First-principles data

## polar orthorhombic (Pca21) ZrO2 with C on 1.56% of the anion sites and compensating vacancies on 1.56% of the O sites, stress-free, Zr32CO62 cell, uniform polarization reversal through the tetragonal structure
DFT-LDA results
remark: the same calculation in r2SCAN+rVV10 missed its lab check; real films switch at far lower fields
intrinsic switching field from the maximum slope of the energy path, forward: 7.3 MV/cm
intrinsic coercive field from the maximum slope of the switching path, backward: 7.3 MV/cm

## polar orthorhombic (Pca21) HfO$_2$ with Lu on 6.25% of the cation sites and compensating vacancies on 1.56% of the O sites, (111) film with ε$_{xx}$ = ε$_{yy}$ = +2% in the film plane, one Hf$_{30}$Lu$_2$O$_{63}$ SQS supercell, homogeneous reversal, former spacer layers carrying the polarization afterwards and former polar layers acting as spacers
DFT (PBEsol) results
remark: the same calculation in r2SCAN+rVV10 missed its lab check; another path to the same state is lower; real films switch at far lower fields
intrinsic switching field from the maximum slope of the energy path, forward: 16.2 MV/cm
intrinsic coercive field from the maximum slope of the switching path, backward: 13.9 MV/cm

## polar orthorhombic (Pca21) HfO$_2$ with Sc on 12.5% of the cation sites and compensating vacancies on 3.12% of the O sites, (111) film with ε$_{xx}$ = ε$_{yy}$ = 0% in the film plane, one Hf$_{28}$Sc$_4$O$_{62}$ SQS supercell, homogeneous reversal, former spacer layers carrying the polarization afterwards and former polar layers acting as spacers
DFT-LDA results
remark: the same calculation in r2SCAN+rVV10 missed its lab check; real films switch at far lower fields
intrinsic switching field from the maximum slope of the energy path, forward: 11.1 MV/cm
intrinsic coercive field from the maximum slope of the switching path, backward: 11.1 MV/cm

## polar orthorhombic (Pca21) HfO$_2$ with Gd on 12.5% of the cation sites and compensating vacancies on 3.12% of the O sites, (001) film with ε$_{xx}$ = ε$_{yy}$ = -2% in the film plane, one Hf$_{28}$Gd$_4$O$_{62}$ SQS supercell, homogeneous reversal, former spacer layers carrying the polarization afterwards and former polar layers acting as spacers
DFT (PBEsol) results
remark: the same calculation in r2SCAN+rVV10 missed its lab check; includes an atom's hop to another site; real films switch at far lower fields
intrinsic switching field from the maximum slope of the energy path, forward: 9.8 MV/cm
intrinsic coercive field from the maximum slope of the switching path, backward: 2.0 MV/cm

## Hf$_{0.5}$Zr$_{0.5}$O$_2$:(La,Mo) in the polar Pca2₁ phase, on 12.5% and 6.25% of cation sites respectively, zero stress, single Hf$_{13}$Zr$_{13}$La$_4$Mo$_2$O$_{64}$ SQS, homogeneous polarization switching via the tetragonal phase
DFT (PBEsol) results
remark: the same calculation in r2SCAN+rVV10 missed its lab check; probably an upper bound; real films switch at far lower fields
intrinsic switching field from the maximum slope of the energy path, forward: 5.4 MV/cm
intrinsic coercive field from the maximum slope of the switching path, backward: 4.4 MV/cm

## polar orthorhombic (Pca21) Hf$_{0.5}$Zr$_{0.5}$O$_2$ with Eu on 12.5% of the cation sites and compensating vacancies on 3.12% of the O sites, no applied stress, one quasirandom Hf$_{14}$Zr$_{14}$Eu$_4$O$_{62}$ supercell, single-domain homogeneous reversal, Pbcm-mediated, O crossing from one side of the cation planes to the other
r2SCAN meta-GGA results
remark: the same calculation in r2SCAN+rVV10 missed its lab check; real films switch at far lower fields
intrinsic switching field from the maximum slope of the energy path, forward: 21.2 MV/cm
intrinsic coercive field from the maximum slope of the switching path, backward: 30.5 MV/cm

## polar Pca2₁ orthorhombic Hf$_{0.5}$Zr$_{0.5}$O$_2$, biaxially strained (+2%) (101) film, single Hf$_{16}$Zr$_{16}$O$_{64}$ SQS, coherent polarization reversal, O-crossing path through Pbcm (cation planes traversed)
r2SCAN+rVV10 results
remark: this method missed its lab check; real films switch at far lower fields
intrinsic switching field from the maximum slope of the energy path, forward: 17.4 MV/cm
intrinsic coercive field from the maximum slope of the switching path, backward: 17.5 MV/cm

## Hf$_{0.5}$Zr$_{0.5}$O$_2$:(Al,Mo) in the polar Pca2₁ phase, on 12.5% and 6.25% of cation sites respectively, no applied stress, Hf$_{13}$Zr$_{13}$Al$_4$Mo$_2$O$_{64}$ quasirandom supercell (one configuration), homogeneous reversal via polar-spacer layer interchange
r2SCAN meta-GGA results
remark: the same calculation in r2SCAN+rVV10 missed its lab check; another path to the same state is lower; real films switch at far lower fields
intrinsic switching field from the maximum slope of the energy path, forward: 4.9 MV/cm
intrinsic coercive field from the maximum slope of the switching path, backward: 8.4 MV/cm

## Ce-doped polar orthorhombic ZrO$_2$ (Pca2₁) with Ce on 6.25% of cation sites, (001) film with ε$_{xx}$ = ε$_{yy}$ = +3% in the film plane, one Zr$_{30}$Ce$_2$O$_{64}$ SQS supercell, homogeneous reversal, former spacer layers carrying the polarization afterwards and former polar layers acting as spacers
r2SCAN+rVV10 results
remark: this method missed its lab check; the path passes a structure below both polar states; real films switch at far lower fields
intrinsic switching field from the maximum slope of the energy path, forward: 27.7 MV/cm
intrinsic coercive field from the maximum slope of the switching path, backward: 26.7 MV/cm

## polar orthorhombic (Pca21) ZrO$_2$ with Er on 6.25% of the cation sites and compensating vacancies on 1.56% of the O sites, (111)-oriented film at +2% epitaxial strain, biaxial, one Zr$_{30}$Er$_2$O$_{63}$ special quasirandom structure, uniform switching through the t-phase
r2SCAN+rVV10 results
remark: this method missed its lab check; real films switch at far lower fields
intrinsic switching field from the maximum slope of the energy path, forward: 6.1 MV/cm
intrinsic coercive field from the maximum slope of the switching path, backward: 4.2 MV/cm

## polar orthorhombic (Pca21) ZrO$_2$ with In on 6.25% of the cation sites and compensating vacancies on 1.56% of the O sites, (111)-oriented film at +2% epitaxial strain, biaxial, one Zr$_{30}$In$_2$O$_{63}$ special quasirandom structure, uniform switching through the t-phase
r2SCAN+rVV10 results
remark: this method missed its lab check; probably an upper bound; real films switch at far lower fields
intrinsic switching field from the maximum slope of the energy path, forward: 6.2 MV/cm
intrinsic coercive field from the maximum slope of the switching path, backward: 7.2 MV/cm

## polar Pca2₁ phase of HfO$_2$ with 3.12 cat.% Al and H on 1.56% of anion sites, no applied stress, Hf$_{31}$AlO$_{63}$H quasirandom supercell (one configuration), homogeneous reversal via polar-spacer layer interchange
r2SCAN meta-GGA results
remark: the same calculation in r2SCAN+rVV10 missed its lab check; another path to the same state is lower; real films switch at far lower fields
intrinsic switching field from the maximum slope of the energy path, forward: 16.4 MV/cm
intrinsic coercive field from the maximum slope of the switching path, backward: 13.6 MV/cm

## polar orthorhombic (Pca21) Hf$_{0.5}$Zr$_{0.5}$O$_2$ with Ca on 6.25% of the cation sites and compensating vacancies on 3.12% of the O sites, (001) film with ε$_{xx}$ = ε$_{yy}$ = 0% in the film plane, one Hf$_{15}$Zr$_{15}$Ca$_2$O$_{62}$ SQS supercell, homogeneous reversal, former spacer layers carrying the polarization afterwards and former polar layers acting as spacers
DFT-LDA results
remark: the same calculation in r2SCAN+rVV10 missed its lab check; real films switch at far lower fields
intrinsic switching field from the maximum slope of the energy path, forward: 7.3 MV/cm
intrinsic coercive field from the maximum slope of the switching path, backward: 2.9 MV/cm

## HfO$_2$:(Sc,W) in the polar Pca2₁ phase, on 6.25% and 3.12% of cation sites respectively, no applied stress, one quasirandom Hf$_{29}$Sc$_2$WO$_{64}$ supercell, single-domain homogeneous reversal, Pbcm-mediated, O crossing from one side of the cation planes to the other
DFT (PBEsol) results
remark: the same calculation in r2SCAN+rVV10 missed its lab check; real films switch at far lower fields
intrinsic switching field from the maximum slope of the energy path, forward: 18.4 MV/cm
intrinsic coercive field from the maximum slope of the switching path, backward: 18.2 MV/cm

## polar orthorhombic (Pca21) HfO2 with C on 1.56% of the anion sites and compensating vacancies on 1.56% of the O sites, stress-free, Hf32CO62 cell, uniform polarization reversal with oxygen crossing the cation planes, through Pbcm
DFT-LDA results
remark: the same calculation in r2SCAN+rVV10 missed its lab check; real films switch at far lower fields
intrinsic switching field from the maximum slope of the energy path, forward: 19.5 MV/cm
intrinsic coercive field from the maximum slope of the switching path, backward: 19.5 MV/cm

## Zn/Ge co-substituted wurtzite AlN with cation-site fractions of 12.5% Zn and 12.5% Ge, 0 GPa, one Al$_{36}$Zn$_6$Ge$_6$N$_{48}$ quasirandom supercell, spatially uniform +P to −P switching through P6_3/mmc
r2SCAN meta-GGA results
remark: the same calculation in r2SCAN+rVV10 missed its lab check; real films switch at far lower fields
intrinsic switching field from the maximum slope of the energy path, forward: 37.6 MV/cm
intrinsic coercive field from the maximum slope of the switching path, backward: 36.7 MV/cm

## Ca/Ti co-substituted wurtzite GaN with cation-site fractions of 16.7% Ca and 16.7% Ti, (0001) epitaxial film, biaxial strain of 0%, alloy modelled by one Ga$_{32}$Ca$_8$Ti$_8$N$_{48}$ SQS, spatially uniform P reversal passing through hexagonal BN-like layers
DFT (PBEsol) results
remark: the same calculation in r2SCAN+rVV10 missed its lab check; real films switch at far lower fields
intrinsic switching field from the maximum slope of the energy path, forward: 27.3 MV/cm
intrinsic coercive field from the maximum slope of the switching path, backward: 26.6 MV/cm

## polar orthorhombic (Pca21) Hf$_{0.5}$Zr$_{0.5}$O$_2$ with Sc on 12.5% of the cation sites and compensating vacancies on 3.12% of the O sites, (001)-oriented film at 0% epitaxial strain, biaxial, one Hf$_{14}$Zr$_{14}$Sc$_4$O$_{62}$ special quasirandom structure, uniform switching through the t-phase
DFT-LDA results
remark: the same calculation in r2SCAN+rVV10 missed its lab check; real films switch at far lower fields
intrinsic switching field from the maximum slope of the energy path, forward: 5.4 MV/cm
intrinsic coercive field from the maximum slope of the switching path, backward: 3.6 MV/cm

## polar orthorhombic (Pca21) Hf$_{0.5}$Zr$_{0.5}$O$_2$ with Sr on 3.12% of the cation sites and compensating vacancies on 1.56% of the O sites, biaxially strained (-2%) (001) film, single Zr$_{16}$Hf$_{15}$SrO$_{63}$ SQS, coherent polarization reversal, O-crossing path through Pbcm (cation planes traversed)
DFT-LDA results
remark: the same calculation in r2SCAN+rVV10 missed its lab check; real films switch at far lower fields
intrinsic switching field from the maximum slope of the energy path, forward: 19.4 MV/cm
intrinsic coercive field from the maximum slope of the switching path, backward: 21.9 MV/cm

## HfO$_2$:(Y,Nb) in the polar Pca2₁ phase, on 6.25% and 6.25% of cation sites respectively, (001)-oriented film at 0% epitaxial strain, biaxial, one Hf$_{28}$Y$_2$Nb$_2$O$_{64}$ special quasirandom structure, uniform switching through the t-phase
r2SCAN meta-GGA results
remark: the same calculation in r2SCAN+rVV10 missed its lab check; real films switch at far lower fields
intrinsic switching field from the maximum slope of the energy path, forward: 14.1 MV/cm
intrinsic coercive field from the maximum slope of the switching path, backward: 15.2 MV/cm

## polar orthorhombic (Pca21) HfO$_2$ with Gd on 6.25% of the cation sites and compensating vacancies on 1.56% of the O sites, biaxially strained (-2%) (111) film, single Hf$_{30}$Gd$_2$O$_{63}$ SQS, coherent polarization reversal, O-crossing path through Pbcm (cation planes traversed)
DFT-LDA results
remark: the same calculation in r2SCAN+rVV10 missed its lab check; real films switch at far lower fields
intrinsic switching field from the maximum slope of the energy path, forward: 17.3 MV/cm
intrinsic coercive field from the maximum slope of the switching path, backward: 17.0 MV/cm

## w-ZnO:Cd with Cd at 25% of cation sites, (0001) epitaxial film, biaxial strain of -3%, alloy modelled by one Zn$_{36}$Cd$_{12}$O$_{48}$ SQS, spatially uniform P reversal passing through hexagonal BN-like layers
r2SCAN+rVV10 results
remark: this method missed its lab check; real films switch at far lower fields
intrinsic switching field from the maximum slope of the energy path, forward: 44.6 MV/cm
intrinsic coercive field from the maximum slope of the switching path, backward: 45.3 MV/cm

## ZrO$_2$:(Y,V) in the polar Pca2₁ phase, on 6.25% and 6.25% of cation sites respectively, no applied stress, Zr$_{28}$Y$_2$V$_2$O$_{64}$ quasirandom supercell (one configuration), homogeneous reversal via polar-spacer layer interchange
DFT (PBEsol) results
remark: the same calculation in r2SCAN+rVV10 missed its lab check; real films switch at far lower fields
intrinsic switching field from the maximum slope of the energy path, forward: 6.8 MV/cm
intrinsic coercive field from the maximum slope of the switching path, backward: 5.5 MV/cm

## polar orthorhombic (Pca21) HfO$_2$ with Y on 6.25% of the cation sites and compensating vacancies on 1.56% of the O sites, biaxially strained (+2%) (111) film, single Hf$_{30}$Y$_2$O$_{63}$ SQS, coherent polarization reversal, O-crossing path through Pbcm (cation planes traversed)
DFT-LDA results
remark: the same calculation in r2SCAN+rVV10 missed its lab check; real films switch at far lower fields
intrinsic switching field from the maximum slope of the energy path, forward: 21.4 MV/cm
intrinsic coercive field from the maximum slope of the switching path, backward: 20.0 MV/cm

## polar orthorhombic (Pca21) ZrO$_2$ with La on 6.25% of the cation sites and compensating vacancies on 1.56% of the O sites, biaxially strained (-1%) (111) film, single Zr$_{30}$La$_2$O$_{63}$ SQS, coherent polarization reversal, O-crossing path through Pbcm (cation planes traversed)
DFT (PBEsol) results
remark: the same calculation in r2SCAN+rVV10 missed its lab check; real films switch at far lower fields
intrinsic switching field from the maximum slope of the energy path, forward: 14.5 MV/cm
intrinsic coercive field from the maximum slope of the switching path, backward: 13.8 MV/cm

## polar orthorhombic (Pca21) ZrO$_2$ with Sc on 12.5% of the cation sites and compensating vacancies on 3.12% of the O sites, (111) film with ε$_{xx}$ = ε$_{yy}$ = 0% in the film plane, one Zr$_{28}$Sc$_4$O$_{62}$ SQS supercell, homogeneous reversal, former spacer layers carrying the polarization afterwards and former polar layers acting as spacers
r2SCAN+rVV10 results
remark: this method missed its lab check; the polar phase is strongly distorted; real films switch at far lower fields
intrinsic switching field from the maximum slope of the energy path, forward: 7.8 MV/cm
intrinsic coercive field from the maximum slope of the switching path, backward: 3.4 MV/cm

## Mg/Si co-substituted wurtzite AlN with cation-site fractions of 8.33% Mg and 8.33% Si, (0001) epitaxial film, biaxial strain of -1%, alloy modelled by one Al$_{40}$Mg$_4$Si$_4$N$_{48}$ SQS, spatially uniform P reversal passing through hexagonal BN-like layers
DFT-LDA results
remark: the same calculation in r2SCAN+rVV10 missed its lab check; real films switch at far lower fields
intrinsic switching field from the maximum slope of the energy path, forward: 41.4 MV/cm
intrinsic coercive field from the maximum slope of the switching path, backward: 41.1 MV/cm

## Hf$_{0.5}$Zr$_{0.5}$O$_2$:(Mg,Ta) in the polar Pca2₁ phase, on 3.12% and 6.25% of cation sites respectively, no applied stress, Zr$_{15}$Hf$_{14}$Ta$_2$MgO$_{64}$ quasirandom supercell (one configuration), homogeneous reversal via polar-spacer layer interchange
r2SCAN meta-GGA results
remark: the same calculation in r2SCAN+rVV10 missed its lab check; another path to the same state is lower; real films switch at far lower fields
intrinsic switching field from the maximum slope of the energy path, forward: 11.6 MV/cm
intrinsic coercive field from the maximum slope of the switching path, backward: 14.3 MV/cm

## polar orthorhombic (Pca21) Hf$_{0.25}$Zr$_{0.75}$O$_2$ with Sc on 12.5% of the cation sites and compensating vacancies on 3.12% of the O sites, zero stress, single Zr$_{21}$Hf$_7$Sc$_4$O$_{62}$ SQS, homogeneous polarization switching via the tetragonal phase
DFT-LDA results
remark: the same calculation in r2SCAN+rVV10 missed its lab check; probably an upper bound; real films switch at far lower fields
intrinsic switching field from the maximum slope of the energy path, forward: 8.4 MV/cm
intrinsic coercive field from the maximum slope of the switching path, backward: 7.4 MV/cm

## Na/Al co-substituted wurtzite ZnO with cation-site fractions of 4.17% Na and 4.17% Al, 0 GPa, one Zn$_{44}$Na$_2$Al$_2$O$_{48}$ quasirandom supercell, spatially uniform +P to −P switching through P6_3/mmc
r2SCAN+rVV10 results
remark: this method missed its lab check; real films switch at far lower fields
intrinsic switching field from the maximum slope of the energy path, forward: 17.8 MV/cm
intrinsic coercive field from the maximum slope of the switching path, backward: 17.8 MV/cm

## Mg/Ti co-substituted wurtzite AlN with cation-site fractions of 16.7% Mg and 16.7% Ti, (0001) epitaxial film, biaxial strain of -2%, alloy modelled by one Al$_{32}$Mg$_8$Ti$_8$N$_{48}$ SQS, spatially uniform P reversal passing through hexagonal BN-like layers
r2SCAN meta-GGA results
remark: the same calculation in r2SCAN+rVV10 missed its lab check; real films switch at far lower fields
intrinsic switching field from the maximum slope of the energy path, forward: 35.6 MV/cm
intrinsic coercive field from the maximum slope of the switching path, backward: 34.8 MV/cm